Calculated properties

According to r2SCAN+rVV10, Sr5Sn4O13 (Ruddlesden-Popper) (stress-free, space group Cmc21) (remark: not checked against measurements) has an effective coordination number (ECoN) of Sn of 6, a maximum displacement of tin atoms from their ideal sites of 0.08 Å and a maximum displacement of oxygen atoms from their ideal sites of 0.40 Å.